Calculated properties

adlayer of dmap on Al/Cu-terminated θ-CuAl2(101), 1.88 nm² cell, dmap: 1-dimethylamino-2-propoxide / optB88-vdW//rev-vdW-DF2 (remark: not checked against measurements; the surface itself rearranges; a forced packing, past saturation) / mean formation energy per adsorbate (4.8 per nm², against CH4(g), H2O(g), NH3(g) and H2(g)): 3.29 eV
ethylcyclopentadienyl adlayer on the mixed Al/Ru-terminated RuAl(110) surface, simulation cell of 1.77 nm² in the surface plane / RPBE//rev-vdW-DF2 (remark: not checked against measurements) / mean formation energy per adsorbate (0.6 per nm², against CH4(g) and H2(g)): 7.62 eV / mean formation energy per adsorbate (1.1 per nm², against CH4(g) and H2(g)): 7.60 eV / mean formation energy per adsorbate (1.7 per nm², against CH4(g) and H2(g)): 7.67 eV / mean formation energy per adsorbate (2.3 per nm², against CH4(g) and H2(g)): 7.90 eV / mean formation energy per adsorbate (2.8 per nm², against CH4(g) and H2(g)): 8.28 eV / mean formation energy per adsorbate (3.9 per nm², against CH4(g) and H2(g)): 8.77 eV